{"compound": "Rh self-diffusion along the coincidence interface of Rh(111) with β-Si3N4(0001)", "system": "matched at 25:3 surface cells, rotated by 30°, Si3N4 strained by 2% and 2%", "method": "r2SCAN", "remark": "this method missed its lab check; an idealized interface", "migration activation energy of Rh monovacancies along [-101] [eV]": 1.22, "migration activation energy of Rh monovacancies along [1-21] [eV]": 1.22, "E_m^SIA along [-101] for Rh [eV]": 2.34, "E_m^SIA along [1-21] for Rh [eV]": 2.34}